Calculated properties

1. Nb4W3Mo4, (110)-oriented film, slab thickness of about 9 Å, indexed in the ordered cell, W atoms nearest the surface replaced with Co: HSEsol net magnetic moment μ 0.14 μB/atom
2. Co3Pt5 (P4/mmm): BEEF-vdW net magnetic moment μ 0.94 μB/atom
3. LaFeF6 (Fm-3m): HSE06 net magnetic moment μ 0.62 μB/atom
4. IrCu3Al6, (11-20) film, about 8 Å thick, with Ti for the outermost Al: LDA net magnetic moment μ 0.00 μB/atom
5. TiMn2S6 (C2/m), sheet, 1 layer: rVV10 net magnetic moment μ 0.65 μB/atom
6. CoNi4Cu3 (11-20) surface (P3m1), 6.2 Å slab: r²SCAN net magnetic moment μ 0.58 μB/atom
7. CoNiCu2 (P-6m2), (11-20) surface, 6.2 Å film: r²SCAN net magnetic moment μ 0.62 μB/atom
8. Mn2Ni2Co (Cm): r²SCAN net magnetic moment μ 1.30 μB/atom
9. IrRhCo2 (I-4m2), (100) surface, 5.4 Å film: r²SCAN net magnetic moment μ 1.42 μB/atom
10. copper(II) tantalate (100) surface (P-1), 14.6 Å slab: HSE06 (remark: not the ground state) net magnetic moment μ 0.11 μB/atom
11. BaFeTeO6 (P312): PBEsol net magnetic moment μ 0.22 μB/atom
12. ScHfRhCo (110) surface (F-43m), 8.9 Å slab: optB86b-vdW net magnetic moment μ 0.00 μB/atom
13. UAsTe (100) surface (P4/nmm), 4.1 Å slab: PBEsol+SOC (remark: doubtful) net magnetic moment μ 0.20 μB/atom
14. Pt5Ni4 (C2/m), (001) surface, 22.7 Å film: PBEsol net magnetic moment μ 0.45 μB/atom
15. GdS2 (P21/c): r²SCAN net magnetic moment μ 2.33 μB/atom
16. HfZrCoSi2 (I-4m2): LDA net magnetic moment μ 0.16 μB/atom
17. Mn2TiSe4 (Cm): PBEsol net magnetic moment μ 0.87 μB/atom
18. MnCr2TaO8 (010) surface (Cmmm), 9.6 Å slab: r2SCAN+rVV10 (remark: not the ground state) net magnetic moment μ 0.67 μB/atom
19. CuAg2Ni3O6 (C2/m): r²SCAN net magnetic moment μ 0.25 μB/atom
20. CaMnF6 (010) surface (C2/m), 14.3 Å slab: TM net magnetic moment μ 0.38 μB/atom
21. SrCoGe2O6 (001) surface (C2/c), 10.5 Å slab: HSE12 net magnetic moment μ 0.30 μB/atom
22. NpRu2Si2 (100) surface (I4/mmm), 8.2 Å slab: r²SCAN net magnetic moment μ 0.78 μB/atom
23. HfTi3CrN4 (Cm): r²SCAN net magnetic moment μ 0.14 μB/atom
24. CoSb2F12 (P-1), sheet, 2 layers: rVV10 net magnetic moment μ 0.20 μB/atom
25. TaNb2Co9 (0001) surface (R-3m), 6.2 Å slab: SOGGA net magnetic moment μ 0.57 μB/atom
26. Zr3VTe8 (R-3m): rVV10 net magnetic moment μ 0.13 μB/atom
27. V2MnSn5Si (C2): r²SCAN (remark: doubtful) net magnetic moment μ 0.12 μB/atom
28. GdCu2Ge2 (100) surface (I4/mmm), 4.0 Å slab: HSE06 net magnetic moment μ 1.43 μB/atom
29. CeCrS3 (010) surface (Pnma), 7.4 Å slab: rVV10 net magnetic moment μ 0.79 μB/atom
30. CrAlSe3 (Cmc2_1): rVV10 net magnetic moment μ 0.60 μB/atom
31. Co5Ga4Ge (101) surface (P4/mmm), 11.1 Å slab: PBEsol net magnetic moment μ 0.22 μB/atom
32. SrCoAsO6 (P312), (11-20) surface, 4.9 Å film: PBEsol+SOC net magnetic moment μ 0.22 μB/atom